HfO₂ (001) facet (monoclinic, aminated, bridging NH₂ density 3.8 nm⁻², bridging OH density 3.8 nm⁻²) after an areal HF uptake of 5.7 nm⁻², 1.05 nm² surface cell; r²SCAN+rVV10 (remark: a rebuilt layer, which a real surface needn't reach; from a provisional projection; the starting surface has a lower form); mean ICOHP of the intact O–Hf back bonds before modification, for surface O bonded to 1 H of the added atoms -6.40 eV; back-bond strength as mean ICOHP after modification, intact O–Hf bonds of surface O bonded to 1 added H -4.58 eV